Within G₀W₀@r²SCAN, Ge3 S2 Te1 [P3m1] is found to have a calculated fundamental band gap from G₀W₀ of 0.72 eV. Within DFT (r2SCAN), Mn4 Sb3 Te1 [P-6m2] is found to have a V/N of 22.6 Å³/atom.